Computed values

| Crystal | Symmetry | System | Method | Remark | Result |
|---|---|---|---|---|---|
| orthorhombic Nb6Cr2Sn | Imm2, orthorhombic | -3% biaxial strain parallel to (001) | DFT-PBEsol | - | computed band gap 0.00 eV |
| cubic Pb2FeBiO6 | Fm-3m, cubic | - | DFT-r2SCAN | - | volume 13.5 Å³/atom |
| trigonal Ta2Re2Se5Te3 | P3m1, trigonal | - | GAM | doubtful: it includes the strain energy of another functional's geometry | energy of formation 0.09 eV/atom |
| SmZn2Ge2 | I4/mmm | - | PET-OMat-S (machine-learned potential) | doubtful: it relaxed to a cell whose proportions differ from the given one's by over 8% | energy of formation -0.39 eV/atom |